According to DFT-PBEsol, ScGa2AlO6 (R-3, rhombohedral) (remark: without LO-TO splitting) has a maximum zone-center phonon frequency (no LO-TO splitting) of 683 1/cm.